Calculated properties

crystal & method & remark & inverse interfacial capacitance density at fixed ionic positions [m²/F] & EOT adder in the frozen-ion approximation [angstrom] \\
\hline
P63mc BeO(11-20) on P-6m2 WC(10-10) & r2SCAN+rVV10 & an idealized interface; this method failed its lab check & 0.1 & 0.0 \\
cubic BN(110) on top of tetragonal RuO$_{2}$(100) & r2SCAN+rVV10 & an idealized interface; this method failed its lab check & -2.6 & -0.9 \\